DFT results

crystal; symmetry; method; lowest zone-center optical phonon frequency (negative if imaginary) [cm⁻¹]
tetragonal CoNi2Cu; P4/mmm, No. 123; GGA-PBEsol; 152.6